Computed values

Formula	System	Theory	Remark	Hf Bader charge (ground state) [e]	Q_Bader of Hf (final state, incl. core-hole charge) [e]	Change in adsorbate Bader electron population from the ground state to the core-hole state (overestimates electron transfer)
amorphous HfO2 surface at a coverage of 6.7 OH per nm²	Hf atom (bonded to 4 N, and to O of the surface) of intact adsorbed Hf(NMe2)4, at a coverage of 0.84/nm²	r2SCAN on r2SCAN+rVV10 geometries	one small patch, and a learned potential made the glass; at best metastable, as a reacted form is lower; a bond of the surface opens	2.41	2.43	0.18